Formula	Symmetry	Method	Remark	net magnetization [μB per atom]
SbRuO3	Pm-3m	r²SCAN+SOC	doubtful	0.23
Co4CuAl3	P4mm, No. 99	GGA-PBEsol	-	0.60
TiCo7	P-6m2, No. 187	MS-PBEl	doubtful	1.15
TlUF6	R-3, No. 148	optPBE-vdW	-	0.12